First-principles data

Compound; Theory; Remark; Enthalpy of bond dissociation at 298 K [kJ/mol]
gas-phase reaction Si(NMe2)(OiPr)3 → Si(OiPr)3 + NMe2; r2SCAN-D4//PBE0-D3(BJ); not checked against measurements; 394.2